PET-OMat-S (machine-learned potential) gives AgCu2Al4 (Cmmm) a bulk modulus of 94 GPa.

PBEsol gives Cs2NaAsF6 (Fm-3m, #225) a bulk modulus of 38 GPa.

PET-OMAD-S (machine-learned potential) gives CsAuBr2I (I4/mmm, #139) a bulk modulus of 13 GPa.

r2SCAN gives Ca2HgO3 (Immm, #71) a bulk modulus of 119 GPa.

PET-OMAD-S (machine-learned potential) predicts that In8AlGaP6As4 (C2) has a bulk modulus of 62 GPa.

r2SCAN gives Pb3S2Se (C2/c, #15) a bulk modulus of 55 GPa.

r2SCAN gives Sr3Sc2O5Te (P4/mmm, #123) a bulk modulus of 89 GPa.

PBEsol predicts that Nb4CrCuB4 (P4/m, #83) has a bulk modulus of 265 GPa.

HSE06 gives Ti2Au2AlIn (P-4m2) a bulk modulus of 127 GPa.

HSE12s gives ZrCuSi (P63/mmc, #194) a bulk modulus of 147 GPa.

PBEsol predicts that AuZn5Ga4 (R-3m, #166) has a bulk modulus of 80 GPa.

PBEsol gives AmBi (R-3m, #166) a bulk modulus of 46 GPa.

MACE-MPA-0 (machine-learned potential) predicts that Tl4MoS4 (P-43m, #215) has a bulk modulus of 16 GPa.

rev-vdW-DF2 predicts that La2CI2 (P-3m1, #164) has a bulk modulus of 31 GPa.

SevenNet-0 (machine-learned potential) gives NbCo2Pt (P4/mmm, #123) (on the lattice of VCo2Pt) a bulk modulus of 415 GPa.

PET-OMat-S (machine-learned potential) predicts that TiMo4In (F-43m, #216) (on the lattice of TiFe4In) has a bulk modulus of 468 GPa.